Computed values

1. dissociation of adsorbed Ti(CH3)Cl3 into adsorbed TiCl3 and CH3 on the Si-terminated (111) surface of C54 TiSi2 carrying 17.6 H atoms per nm², simulation cell of 1.36 nm² in the surface plane: RPBE//rev-vdW-DF2 (remark: the layer has a lower arrangement that the search missed; the barrier may be far too high, as the path may not begin at the reactant's lowest pose; the surface itself rearranges; the layer rearranges into a higher form than its reference, and a lower one may exist; the search may have missed a lower arrangement of the layer; may include a further rebuilding of the surface; only an estimate, as no saddle converged) transition-state energy relative to the gas-phase reactant 1.85 eV, change in transition-state energy from the clean surface, with both energies relative to the gas 1.34 eV
2. reaction SiClF3* → SiF3* + Cl* on Si-terminated ZrSi2(021) (axes c < a < b): RPBE//rev-vdW-DF2 (remark: DFT didn't follow the whole path) transition-state energy relative to the gas-phase reactant 1.23 eV
3. Si3H8* dissociation to SiH3SiH2SiH2* + H* over Si-precovered, Si-terminated tetragonal WSi2(112) (14.5 adatoms/nm²), simulation cell of 1.24 nm² in the surface plane: RPBE//rev-vdW-DF2 (remark: the barrier may be far too high, as the path may not begin at the reactant's lowest pose; the search may have missed a lower arrangement of the layer) transition-state energy relative to the gas-phase reactant 0.73 eV, change in transition-state energy from the clean surface, with both energies relative to the gas 0.03 eV
4. the reaction AlH3(N(CH3)3)* → AlH2(N(CH3)3)* + H* on Al/Sc-terminated Al3Sc(111) precovered with 2.5 (MeCp) per nm², 2.03 nm² cell: rev-vdW-DF2 (remark: this method missed its lab check on clean surfaces' barriers; the surface itself rearranges; may include a further rebuilding of the surface) transition-state energy relative to the gas-phase reactant -0.58 eV
5. elementary step SiHCl3* → SiCl3* + H* on the F-precovered (5.1 per nm²) Si-terminated IrSi(011) surface, axes b < a < c, simulation cell of 1.57 nm² in the surface plane: r2SCAN+rVV10//rev-vdW-DF2 (remark: the same calculation in rev-vdW-DF2 missed its lab check on clean surfaces' barriers; any barrier to entering the layer is left out) transition-state energy relative to the gas-phase reactant -0.24 eV
6. the reaction CH3OH* → CH3O* + H* on Mo(110) precovered with 5.3 Cl per nm², 1.12 nm² cell: RPBE//rev-vdW-DF2 (remark: the layer rearranges into a higher form than its reference, and a lower one may exist; any barrier to entering the layer is left out) transition-state energy relative to the gas-phase reactant 0.72 eV
7. reaction Rh(Me-amd)(CO)2* → Rh(Me-amd)(CO)* + CO* on Rh(111) precovered with 10.2 Si per nm², 1.57 nm² cell, Me-amd: N,N'-dimethylacetamidinate: optB88-vdW//rev-vdW-DF2 (remark: the same calculation in rev-vdW-DF2 missed its lab check on clean surfaces' barriers; the barrier may be too high, as the path starts above the reactants' lowest state) transition-state energy relative to the gas-phase reactant -2.52 eV
8. H transfer to the surface (SiH3Cl* → SiH2Cl* + H*) on the Si-terminated TaSi2(10-12) slab with a preadsorbed Cl layer of 9.2 atoms nm⁻², simulation cell of 1.53 nm² in the surface plane: r2SCAN+rVV10//rev-vdW-DF2 (remark: the same calculation in rev-vdW-DF2 missed its lab check on clean surfaces' barriers; the layer has a lower arrangement that the search missed; the barrier may be too high, as the path starts above the reactants' lowest state; the surface itself rearranges; counts from the reactant's rearranged layer; the top may be too high, as its layer is in a higher form than the reactant's; may include a further rebuilding of the surface; the layer is metastable) transition-state energy relative to the gas-phase reactant 1.41 eV
9. I loss from adsorbed SiH2I2 to give SiH2I* and I* on the Ni/Si termination of NiSi(111) after preadsorption of 8.6 CO/nm², simulation cell of 1.16 nm² in the surface plane: RPBE//rev-vdW-DF2 (remark: the layer rearranges into a higher form than its reference, and a lower one may exist) transition-state energy relative to the gas-phase reactant 3.06 eV
10. reaction Ir(cod)(Cp)* → Ir(cyclo[CCHCHCHCH])(cod)* + H* on Ir(111) precovered with 5.6 CO per nm², 1.61 nm² cell, cod: 1,5-cyclooctadiene: optB88-vdW//rev-vdW-DF2 (remark: the same calculation in rev-vdW-DF2 missed its lab check on clean surfaces' barriers; the barrier may be too low, as DFT didn't follow the whole path; any barrier to entering the layer is left out) transition-state energy relative to the gas-phase reactant -1.30 eV
11. Cl loss from adsorbed Al(CH3)2Cl to give Al(CH3)2* and Cl* on the Al/Rh termination of RhAl(110) after preadsorption of 7.9 CH3/nm², simulation cell of 1.01 nm² in the surface plane: RPBE//rev-vdW-DF2 (remark: the saddle has no imaginary mode on a rigid slab; the layer rearranges into a higher form than its reference, and a lower one may exist) transition-state energy relative to the gas-phase reactant 3.75 eV
12. the reaction TiI4* → TiI3* + I* on Al-terminated γ-TiAl(110) precovered with 8.8 CH3 per nm², 1.37 nm² cell: optB88-vdW//rev-vdW-DF2 (remark: the same calculation in rev-vdW-DF2 missed its lab check on clean surfaces' barriers; the layer has a lower arrangement that the search missed; the surface itself rearranges; counts from the reactant's rearranged layer; the search may have missed a lower arrangement of the layer; may include a further rebuilding of the surface; the layer is metastable; any barrier to entering the layer is left out; DFT didn't follow the whole path) transition-state energy relative to the gas-phase reactant -0.40 eV
13. the reaction HCOOH* → CHOH* + O* on Ru(0001) precovered with 1.3 dmbd per nm², 1.59 nm² cell, dmbd: 2,3-dimethylbutadiene: rev-vdW-DF2 (remark: this method missed its lab check on clean surfaces' barriers; any barrier to entering the layer is left out) transition-state energy relative to the gas-phase reactant -0.16 eV
14. the reaction Co(CO)4* → Co(CO)3* + CO* on Si-terminated CoSi2(111) precovered with 5.4 CH3 per nm², 1.12 nm² cell: rev-vdW-DF2 (remark: this method missed its lab check on clean surfaces' barriers; the surface itself rearranges; any barrier to entering the layer is left out; only an estimate, as no saddle converged) transition-state energy relative to the gas-phase reactant -1.63 eV
15. reaction TiCpCl3* → TiCl3* + (Cp)* on Al-terminated Al3Ti(110) precovered with 2.9 CH3CH(CH2)CH3 per nm², simulation cell of 1.4 nm² in the surface plane: RPBE//rev-vdW-DF2 (remark: the barrier may be too high, as the path starts above the reactants' lowest state; the layer rearranges into a higher form than its reference, and a lower one may exist; the search may have missed a lower arrangement of the layer) transition-state energy relative to the gas-phase reactant 3.25 eV
16. reaction Cu(dmap)2* → Cu(dmap)* + dmap* on Al/Cu-terminated θ-CuAl2(101), dmap: 1-dimethylamino-2-propoxide: optB88-vdW//rev-vdW-DF2 (remark: the same calculation in rev-vdW-DF2 missed its lab check; it probably has a faster way to split) transition-state energy relative to the gas-phase reactant -4.15 eV